| Formula | Space group | Functional | Atomic volume [Å³/atom] |
|---|---|---|---|
| Ni4AgCuAl2 | R-3m | PET-OMat-S (machine-learned potential) | 12.3 |